Computed values

We ran RPA@PBEsol//r²SCAN+rVV10 on TiCl<sub>4</sub> adsorbed on bare rutile-phase TiO<sub>2</sub>(110) (associative (non-dissociative) adsorption at 0.87 nm⁻²) (remark: not checked against measurements; depends on the slab's thickness; at best metastable, as a reacted form is lower in r2SCAN+rVV10) and found that its adsorption energy (negative if bound) is -0.64 eV.

When an O atom (of a hydroxyl; neighbours In at 2.12 Å (which has 6 O), In at 2.31 Å (6 O); H at 0.988 Å; 0.99 Å from the defect) at interstitial H (charge -1; as a hydroxyl; nearest metals In at 2.6 Å, In at 2.6 Å, In at 2.8 Å, In at 2.9 Å and In at 3.0 Å) in In<sub>2</sub>O<sub>3</sub> in the amorphous phase is calculated with LAK on r²SCAN geometries (remark: such values missed their lab check; a learned potential made the glass; it may ionize in a larger cell; metals trap two of the electrons, and in HSE06 such forms are almost never as stable as charge +1; includes a lasting rearrangement of the glass), the quadrupole coupling C_Q of ¹⁷O is -4.18 MHz and the field-gradient asymmetry η is 0.62.

When Mo monovacancy in a-MoN (site-averaged) is calculated with RPBE on r²SCAN geometries (remark: not checked against measurements; a learned potential made the glass; sites were chosen for an easy hop of the host's atom), the formation energy (against bulk Mo) is 1.34 eV.

When amorphous HfAl2O5 (over 5 cells of 112 atoms) is calculated with r²SCAN+rVV10 (remark: a learned potential made the glass), the density is 5.81 g/cm³.

We ran r²SCAN+rVV10 on tetragonal (P4mm) PbZr<sub>0.5</sub>Ti<sub>0.5</sub>O<sub>3</sub>(001) sandwiched between SrO-terminated SrMoO<sub>3</sub>(001) electrodes under short-circuit conditions (17 cation planes thick, ending in (Zr,Ti)O2, ordered alloy, cubic perovskite SrMoO3 strained to fit the film, abrupt single-domain model, at the interface that the polarization points away from) (remark: not checked against measurements) and found that its areal density of contacts from the film's O to the electrode's Sr is 25.2 per nm², its shortest length of contacts from the film's O to the electrode's Sr is 2.57 Å, its mean length of contacts from the film's O to the electrode's Sr is 2.57 Å, its areal density of contacts from the film's Zr to the electrode's Sr is 12.6 per nm², its shortest length of contacts from the film's Zr to the electrode's Sr is 3.41 Å and its mean length of contacts from the film's Zr to the electrode's Sr is 3.41 Å.

When TiH(CH<sub>3</sub>)Cl<sub>2</sub>(ads) → Ti(CH<sub>3</sub>)Cl<sub>2</sub>(ads) + H(ads) on Al-terminated γ-TiAl(110) is calculated with optB88-vdW//rev-vdW-DF2 (remark: the same calculation in rev-vdW-DF2 missed its lab check), the activation barrier from the adsorbed reactant is 0.55 eV.

We ran HSE06 on r²SCAN+rVV10 geometries on Hf<sub>0.25</sub>Zr<sub>0.75</sub>O<sub>2</sub> with the monoclinic P21/c crystal structure (relaxed lattice parameters and positions (zero stress), one Zr<sub>24</sub>Hf<sub>8</sub>O<sub>64</sub> SQS, no configurational averaging) and found that its calculated band gap is 5.30 eV.

When an O atom (bonded to 1 In and 2 Ga; 3.56 Å from the defect) at an O vacancy holding two H (charge +2; as one H on metal and a hydroxyl; the missing O was bonded to 3 Ga; nearest metals Ga at 1.8 Å, Ga at 2.4 Å, Ga at 2.8 Å, Ga at 2.9 Å and Ga at 3.1 Å) in In-Ga-Zn oxide (amorphous, 1:4:1 metal atomic ratio) is calculated with DFT-r2SCAN (remark: such values missed their lab check; a learned potential made the glass), the quadrupole coupling C_Q of ¹⁷O is 3.58 MHz and the field-gradient asymmetry η is 0.46.